Formula; System; Method; Remark; Result
stepped silicon (001)-(2×1) surface, nonrebonded SB edge structure, all other surface sites capped by H; reaction CH3* + H* → CH4(g) (recombinative desorption) at two neighbouring atoms of a step's edge (Si-CH3 and Si-H), 4.73 nm² surface cell; transition-state theory on HSE06-D3(BJ)//r2SCAN+rVV10 with a CCSD(T) cluster correction; "r2SCAN+rVV10 missed its lab check on barriers; a spin crossing wasn't calculated; a state with two lone dangling bonds may have a lower, spin-polarized form"; "log10 of the rate constant of crossing the barrier in s⁻¹ (400 °C) -10.9; log10 of the rate constant of crossing the barrier in s⁻¹ (600 °C) -5.4; log10 of the rate constant of crossing the barrier in s⁻¹ (800 °C) -2.0; log10 of the rate constant of crossing the barrier in s⁻¹ (1000 °C) 0.4"
SiO2(101) surface (α-cristobalite) bearing 4.9 OH/nm² as single silanols; "reaction O-WF5* + ZnEt2 → O-WEtF4* + ZnEtF (ligand swap with a co-reactant; following O-H* + WF6 → O-WF5* + HF; the grafted W is bonded to one O of the surface), 1.63 nm² surface cell"; transition-state theory on HSE06-D3(BJ)//r2SCAN+rVV10; "not checked against measurements; a higher saddle may lie on the way; the products lie above the transition state"; "log10 of the rate constant of crossing the barrier in s⁻¹ (from the adsorbed state, 100 °C) 2.4; log10 of the rate constant of crossing the barrier in s⁻¹ (from the adsorbed state, 200 °C) 4.4; log10 of the rate constant of crossing the barrier in s⁻¹ (from the adsorbed state, 300 °C) 5.6; log10 of the rate constant of crossing the barrier in s⁻¹ (from the adsorbed state, 400 °C) 6.5"
H-passivated Si(001)-(2×1) with one Ge atom immediately below the reaction site; reaction SiCl2(g) + H* → SiHCl2* (insertion in a surface bond) at a surface Si atom, 2.36 nm² surface cell; transition-state theory on ωB97M-V//r2SCAN+rVV10; not checked against measurements; "log10 of the rate constant of crossing the barrier in s⁻¹ (from the adsorbed state, 800 °C) 8.4; log10 of the rate constant of crossing the barrier in s⁻¹ (from the adsorbed state, 1000 °C) 9.0"